DFT results

When Be replacing In neighboring Se replacing P in InP (charge 0, atom: Se with 1 Be at 2.47 Å and 3 In at 2.71 Å, part of the defect) is calculated with PBEsol ΔSCF on r2SCAN geometries (remark: such values missed their lab check, which had only other elements; one k-point can split like atoms by about 0.3 eV), the core-level Se 3d binding-energy shift (relative to Se on P's site at charge +1) is -0.29 eV.

We ran r2SCAN ΔSCF on In replacing Zn neighboring a Zn vacancy in ZnSe (charge -1, atom: Se with 2 Zn at 2.42 Å and 1 In at 2.53 Å, 2.2 Å from the defect) (remark: such values missed their lab check, which had only other elements) and found that its core-level Se 3d binding-energy shift (relative to the perfect crystal) is -0.58 eV, its initial-state part of the Se 3d shift (relative to the perfect crystal) is -0.52 eV and its final-state (screening) part of the Se 3d shift (relative to the perfect crystal) is -0.06 eV.

We ran HSE06 ΔSCF on r2SCAN geometries on Se on Si's site next to Te on Si's site in diamond cubic Si (Fd-3m) (charge +2, atom: Se with 3 Si at 2.40 Å, part of the defect) (remark: such values missed their lab check, which had only other elements; one k-point can split like atoms by about 0.3 eV; less sure, as charge may have moved towards the hole) and found that its core-level Se 3d binding-energy shift (relative to Se on Si's site at charge 0) is 0.37 eV.